Simulation summary

Within MACE-MPA-0 (machine-learned potential), Ti2N2O (space group Cc) is found to have a ΔHf of -1.92 eV/atom.